compound; space group; theory; best-axis power factor S²σ at optimal hole doping at 300 K for a relaxation time of 10 fs [μW/(cm K²)]; transport effective mass of holes for p = 10²⁰ cm⁻³ at 300 K [m_0]; two-signed Seebeck coefficient at 300 K [uV/K]; p-type Nv*K* at 300 K and a carrier density of 10²⁰ cm⁻³; thermopower of the undoped material at 300 K agreed on by both scattering models [uV/K]
Hg₂SeS; P4̄m2, No. 115; r²SCAN; 11.5; 0.76; -49; 2.7; -50